At the LAK level, TaRuIrRh intermetallic (space group Pmmm) shows a formation enthalpy of -0.57 eV per atom. According to DFT (PBEsol), LaSc3N4 (space group P-6m2) has a formation enthalpy of -1.63 eV per atom. At the HSE06 hybrid DFT level, Sc4MgZn3Sn4 intermetallic (space group Imm2) shows a formation enthalpy of -0.46 eV per atom. At the SCAN level, LiAgRuH6 (space group P-6m2) (remark: doubtful: it includes the strain energy of another functional's geometry) shows a formation enthalpy of 0.18 eV per atom. At the HSE06 hybrid DFT level, strontium magnesium silicide (Sr7MgSi4) (space group P-43m) (remark: doubtful: it includes the strain energy of another functional's geometry) shows a formation enthalpy of -0.32 eV per atom. At the r2SCAN meta-GGA level, NiCu2In4 intermetallic (space group R-3m) shows a formation enthalpy of -0.02 eV per atom. According to r2SCAN meta-GGA, Zr2RhHg intermetallic (space group P4/mmm) (remark: doubtful: it relaxed to a cell whose proportions differ from the given one's by over 8%) has a formation enthalpy of -0.48 eV per atom. According to DFT (PBEsol), barium molybdenum fluoride (BaMoF6) (space group R-3m) has a formation enthalpy of -3.01 eV per atom.